Computed values

We ran HSE06 on r2SCAN geometries on an In atom (bonded to 5 O; 3.77 Å from the defect) at an O vacancy holding one H (charge -1; as H on metal; the missing O was bonded to 3 In and 1 Zn; nearest metals Zn at 1.9 Å, In at 2.2 Å, In at 2.6 Å, In at 3.1 Å and Zn at 3.7 Å) in amorphous In-Ga-Zn oxide (In:Ga:Zn = 1:1:2) (remark: such values missed their lab check, which had only other elements; a learned potential made the glass; metals trap two of the electrons, and in HSE06 such forms are almost never as stable as charge +1; includes a lasting rearrangement of the glass) and found that its C_Q (e²qQ/h) of ¹¹⁵In is 272 MHz.